First-principles data

We ran vdW-DF2 on CrO3 [Ama2] (-2.4% biaxial strain in the (001) plane) (remark: doubtful) and found that its direction-averaged hole mass m_h (harmonic mean) is 2.594 m_0.
We ran DFT (LDA) on InGaN2 [P3m1] (+1.5% uniaxial strain along [1-100]) and found that its direction-averaged hole mass m_h (harmonic mean) is 0.194 m_0, its energy relative to the unstrained structure is 1.760 meV/atom and its uniaxial stress (tension positive) is 2.846 GPa.
We ran DFT-PBE on B₁₂PbSi [P4/mmm] (remark: doubtful) and found that its direction-averaged hole mass m_h (harmonic mean) is 0.386 m_0.
We ran DFT-r2SCAN on TiSi₃O₈ [C2/m] (in the unit cell of GeSi₃O₈) and found that its direction-averaged hole mass m_h (harmonic mean) is 1.418 m_0.
We ran DFT-PBE on GeO₂ [Ima2] (remark: doubtful) and found that its direction-averaged hole mass m_h (harmonic mean) is 4.669 m_0.
When SnTiBa₂O₆ [P4/mmm] (biaxially strained by -0.8% in the (100) plane) is calculated with DFT-PBEsol (remark: doubtful), the direction-averaged hole mass m_h (harmonic mean) is 1.077 m_0.
When 24R-SiC [R3m] (+1.5% uniaxial strain along [11-20]) is calculated with DFT-PBE, the direction-averaged hole mass m_h (harmonic mean) is 0.560 m_0, the energy relative to the unstrained structure is 3.165 meV/atom and the uniaxial stress (tension positive) is 6.588 GPa. In experiments on unstrained SiC (α, P63mc), the hole mass is 1 m_e (weighted average).
We ran DFT-PBE on LaSi₂NbO₈ [I4̄m2] (in the unit cell of YSi₂NbO₈) (remark: doubtful) and found that its direction-averaged hole mass m_h (harmonic mean) is 1.144 m_0.
We ran DFT-PBE on MgZnTi2O6 [R3] (-0.5% biaxial strain in the (0001) plane) (remark: doubtful) and found that its direction-averaged hole mass m_h (harmonic mean) is 1.947 m_0.
When HfSi₅N₈ [I4̄] is calculated with DFT-PBEsol (remark: doubtful), the direction-averaged hole mass m_h (harmonic mean) is 1.957 m_0.
When HfGeSiO₆ [P2] is calculated with DFT-PBE (remark: doubtful), the direction-averaged hole mass m_h (harmonic mean) is 2.605 m_0.
We ran RPBE on YSi₂TaO₈ [I4̄] and found that its direction-averaged hole mass m_h (harmonic mean) is 1.647 m_0.
We ran DFT-PBE on Ta3VO10 [Pm] and found that its direction-averaged hole mass m_h (harmonic mean) is 3.147 m_0.
We ran DFT (LDA) on Al₂GaAs₃ [P3m1] (under uniaxial strain of +1.6% in the [11̄00] direction, other dimensions fixed) and found that its direction-averaged hole mass m_h (harmonic mean) is 0.164 m_0, its energy relative to the unstrained structure is 2.451 meV/atom and its uniaxial stress (tension positive) is 2.183 GPa.
We ran DFT-r2SCAN on orthorhombic Ti₂La₂O₇ [Cmc2₁] (remark: doubtful) and found that its direction-averaged hole mass m_h (harmonic mean) is 3.889 m_0.
We ran DFT-PBEsol on a freestanding sheet of YLaGeI₂ (remark: doubtful: the gap is so narrow that the bands may be inverted) and found that its direction-averaged hole mass m_h (harmonic mean) is 0.457 m_0.
When Al₄Ba₂AsP₃ [P2₁] is calculated with PBE+D4, the direction-averaged hole mass m_h (harmonic mean) is 0.610 m_0.
We ran DFT-r2SCAN on SiGeO4 [P1] (at 2 GPa) (remark: doubtful) and found that its direction-averaged hole mass m_h (harmonic mean) is 3.211 m_0.
We ran DFT (LDA) on Cd₅PbS₂Se₄ [Cm] (-1.5% uniaxial deformation along [010]) (remark: doubtful) and found that its direction-averaged hole mass m_h (harmonic mean) is 0.783 m_0.
When defect chalcopyrite HgGa2Se4 [I-4] (-0.75% uniaxial strain along [001]) is calculated with DFT-PBE, the direction-averaged hole mass m_h (harmonic mean) is 0.235 m_0.
When Li₂N₂S₃O₃ [C2] (+2% uniaxial deformation along [100]) is calculated with DFT (LDA) (remark: doubtful), the direction-averaged hole mass m_h (harmonic mean) is 1.817 m_0.
When ScAlN2 [Cm] (+3% uniaxial strain along [001], other dimensions held) is calculated with DFT-PBEsol (remark: doubtful), the direction-averaged hole mass m_h (harmonic mean) is 2.232 m_0.
When MoWSe₃Te [P3m1] (biaxially strained by -3.6% in the (0001) plane) is calculated with r²SCAN+D3(BJ), the direction-averaged hole mass m_h (harmonic mean) is 2.982 m_0, the energy relative to the unstrained structure is 40.71 meV/atom and the average in-plane stress (σ_xx + σ_yy)/2 (tensile > 0) is -8.786 GPa.
When fergusonite NbYO₄ (+2.25% uniaxial deformation along [001]) is calculated with vdW-DF (remark: doubtful: this method may have relaxed the cell to another structure than the given one), the direction-averaged hole mass m_h (harmonic mean) is 2.019 m_0, the energy relative to the unstrained structure is 0.222 meV/atom and the uniaxial stress (tension positive) is 0.890 GPa.
When B2NP [P-6m2] is calculated with r²SCAN+D4, the direction-averaged hole mass m_h (harmonic mean) is 0.115 m_0.
We ran rVV10 on TaBiBa₂O₆ [Pmm2] and found that its direction-averaged hole mass m_h (harmonic mean) is 1.122 m_0.
When Cd₂Cs₂Cl₃Br₃ [Pmm2] is calculated with DFT-r2SCAN (remark: doubtful), the direction-averaged hole mass m_h (harmonic mean) is 0.918 m_0.
We ran DFT-PBE on GeHfO₄ [F4̄3m] (remark: doubtful) and found that its direction-averaged hole mass m_h (harmonic mean) is 2.696 m_0.
We ran DFT-r2SCAN on Na3BN2 [P21/c] (+1.6% biaxial strain in the (100) plane) and found that its direction-averaged hole mass m_h (harmonic mean) is 3.705 m_0.
When GaInSSe [Pm] (under uniaxial strain of +1.5% in the [100] direction, other dimensions fixed) is calculated with PBE+D3(BJ), the direction-averaged hole mass m_h (harmonic mean) is 0.225 m_0, the energy relative to the unstrained structure is 1.294 meV/atom and the uniaxial stress (tension positive) is 1.192 GPa.
When Al₂YLaO₆ [I4̄2m] (biaxially strained by -1% in the (001) plane) is calculated with DFT-PBE, the direction-averaged hole mass m_h (harmonic mean) is 1.014 m_0, the energy relative to the unstrained structure is 2.321 meV/atom and the average in-plane stress (σ_xx + σ_yy)/2 (tensile > 0) is -3.319 GPa.
When rock-salt MgS [Fm3̄m] (biaxially strained by +1% in the (001) plane) is calculated with GLLB-SC, the direction-averaged hole mass m_h (harmonic mean) is 0.579 m_0.